Q: What does PBE+D3 give for a (010)-oriented orthorhombic MgZnO$_{2}$ surface [Cmmm] (3.9 Å thick layer)?
A: The surface energy is 3.5 J/m².

Q: What does PBE+D3(BJ) give for a two-dimensional (2D) nanosheet of epsilon-indium(II) selenide [P$\bar{6}$m2] (thickness of 2 layers)?
A: The ionization potential is 5.6 eV.